Calculated properties

[GGA-PBEsol] Mn2ZnAl [No. 123], (110) face, 5.8-Å-thick slab: near-Fermi-level density of states (DOS, window half-width ≈ 0.2 eV) = 0.750 states/eV per atom, DOS spin polarization near EF = -22.92 %, highest spin magnetic moment among all atomic sites = 3.490 Bohr magnetons
[GGA-PBEsol] fluorite-type LuH2 [Fm-3m]: near-Fermi-level density of states (DOS, window half-width ≈ 0.2 eV) = 0.190 states/eV per atom, avg. Fermi velocity vF = 7.243 10⁵ m/s
[PBEsol+D3(BJ)] hcp Cu, (10-11) face, 7.9-Å-thick slab: near-Fermi-level density of states (DOS, window half-width ≈ 0.2 eV) = 0.343 states/eV per atom
[r²SCAN] Pt2Mo-type VNi2, (001) face, 11.3-Å-thick slab: near-Fermi-level density of states (DOS, window half-width ≈ 0.2 eV) = 1.164 states/eV per atom